{"compound": "initially bare amorphous HfO2, then modified (added HCl: 5.0 per nm²)", "system": "recoil ejection of HfCl3 from the surface, kick along the outward normal to the group HfCl3 as a whole with ligands that it shared with its neighbours, which has 3 Hf-O and 2 Cl-Hf bonds to the surface and whose Hf lies 2.27 Å below the highest atom, 1.19 nm² cell at 0 K, one trajectory after a recoil of 11.77 eV, the departing fragment being the kicked atoms with any ligands that hung on them, less any that have broken away", "method": "r2SCAN molecular dynamics", "remark": "may be off, as the trajectory didn't conserve energy well; a learned potential made the glass", "sphere-integrated spin magnetization of the escaping fragment at 231.97 fs [μB]": 0.00, "sphere-integrated spin magnetization of the escaping fragment at 280.81 fs [μB]": 0.00, "sphere-integrated spin magnetization of the escaping fragment at 336.7 fs [μB]": 0.00}